| Compound | System | Theory | Remark | Lower limit of log10 of the uptake rate on TiN(100) over that on SiO2 (150 °C) | Upper limit of log10 of the uptake rate on TiN(100) over that on SiO2 (150 °C) |
|---|---|---|---|---|---|
| bare TiN(100) versus amorphous SiO2 with 4.1 OH per nm² | initial uptake of dicarbonyl(methylcyclopentadienyl)(nitrosyl)molybdenum with no inhibitor, precursor at 10 Pa | transition-state theory on optB88-vdW//r2SCAN+rVV10 (no better than guessing on published processes) | r2SCAN+rVV10 missed its lab check on sticking probabilities; first steps on ideal surfaces, not a film's selectivity; one patch of a glass that a learned potential made; the limits are for a further step that takes 1 s or no time; the slab has a lower form; this approach missed its lab check on selectivity; uptake on TiN(100) may be too high | 0.0 | 11.1 |